DFT results

According to transition-state theory on rev-vdW-DF2//r²SCAN+rVV10 (no better than guessing on published processes), the initial uptake of bis(ethylcyclopentadienyl)ruthenium after the inhibitor (dimethylamino)trimethylsilane (100 Pa; a layer with a one-molecule gap in each cell wherever it stays, which leaves SiOCH with none) on TiN(111), with a full layer of O in the places of the next N, and H on one O in three versus methylated amorphous SiO2 (a model of SiOCH), with 2.8 Si-CH3 and 1.4 OH per nm² (precursor at 10 Pa) (remark: this method missed its lab check on sticking probabilities; first steps on ideal surfaces, not a film's selectivity; one patch of a glass that a learned potential made; the limits are for a further step that takes 1 s or no time; the slab may have a lower form; this approach missed its lab check on selectivity; uptake on SiOCH may be too high; uptake on oxidised TiN is rough) has a lower limit of log10 of the uptake rate on oxidised TiN over that on SiOCH (150 °C) of 1.0 and a upper limit of log10 of the uptake rate on oxidised TiN over that on SiOCH (150 °C) of 4.